Calculated properties

Sr3Ga4 (Immm) was studied in WC, where its min. optical phonon freq. at Γ (imag. as negative) equals 54.43 cm^-1.